Task: estimate the PBE+D3(BJ) result for trigonal WTiSSe3 (P3m1) (+2% isotropic strain within the (0001) plane).
Answer: electronic DOS in a window of about ±0.2 eV centered on the Fermi energy 0.204 states/eV per atom, E_strained − E_unstrained 9.622 meV atom⁻¹ and direction-averaged in-plane stress σ_ip (positive for tension) 3.912 GPa

Task: estimate the r2SCAN meta-GGA result for Nb4AsP3 (C2) (+2.25% biaxial strain in the (010) plane, other dimensions held) (remark: doubtful).
Answer: electronic DOS in a window of about ±0.2 eV centered on the Fermi energy 0.113 states/eV per atom

Task: estimate the WC result for orthorhombic NiAuSn8 (C222).
Answer: electronic DOS in a window of about ±0.2 eV centered on the Fermi energy 0.391 states/eV per atom

Q: What does DFT (PBEsol) give for trigonal Cs2HfZrBr6 (P-3m1)?
A: The electronic DOS in a window of about ±0.2 eV centered on the Fermi energy is 0.567 states/eV per atom.

Q: What does DFT (PBEsol) give for tetragonal Fe6GaSn (P4/mmm) (at 15 GPa)?
A: The electronic DOS in a window of about ±0.2 eV centered on the Fermi energy is 0.609 states/eV per atom, the spin polarization near the Fermi level is -51.01 % and the largest local magnetic moment (spin contribution) is 2.272 Bohr magnetons.

Task: estimate the DFT (PBE) result for CrTiHfN3 (P3m1).
Answer: electronic DOS in a window of about ±0.2 eV centered on the Fermi energy 0.395 states/eV per atom, spin polarization near the Fermi level 3.20 % and largest local magnetic moment (spin contribution) 2.170 Bohr magnetons

Task: estimate the LAK result for rhombohedral InBSb2 (R3m) (at 3 GPa).
Answer: electronic DOS in a window of about ±0.2 eV centered on the Fermi energy 0.141 states/eV per atom

Q: What does revPBE give for titanium mononitride (TiN)?
A: The electronic DOS in a window of about ±0.2 eV centered on the Fermi energy is 0.436 states/eV per atom and the mean Fermi velocity ⟨v_F⟩ is 6.898 10⁵ m/s.